r²SCAN+rVV10 run on K2Mg3Cl8 (space group C2/m) finished: F_vib(50 K) = 32 meV per atom, F_vib(100 K) = 28 meV per atom, F_vib(200 K) = 9 meV per atom, F_vib(298 K) = -20 meV per atom, F_vib(600 K) = -154 meV per atom, F_vib(1000 K) = -390 meV per atom
DFT-HSE06 run on V₃O₇ (trivanadium heptoxide) (space group C2/c) finished: electronic part of the relative permittivity (ε_el) = 4.76, optical index n = 2.18, birefringence = 0.156, reflectance in the transparent region below the gap = 0.138, electronic polarizability = 16.2 Å³ per formula unit